{"formula": "Co5Ir", "sg": "P4/mmm", "case": "-0.5% biaxial strain in the (001) plane", "xc": "DFT-PBEsol", "electronic DOS in a window of about ±0.2 eV centered on the Fermi energy [states/eV per atom]": 1.294, "spin polarization P close to the Fermi level [%]": -40.74, "largest atomic spin magnetic moment [μB]": 1.657, "strain energy per atom [meV/atom]": 0.602, "average in-plane stress (σxx + σyy)/2 (tensile > 0) [GPa]": -1.649}
{"formula": "Nb4C5", "sg": "I4/m", "xc": "DFT-PBEsol", "electronic DOS in a window of about ±0.2 eV centered on the Fermi energy [states/eV per atom]": 0.430}
{"formula": "C4I2F6Te", "sg": "C2/c", "xc": "r2SCAN+D4", "heat of formation [eV atom⁻¹]": -0.82}
{"formula": "Na2ZnSiSe4", "sg": "I-4", "case": "pressure: 6 GPa", "xc": "DFT-HSE06", "volume strain εV [%]": -16.41}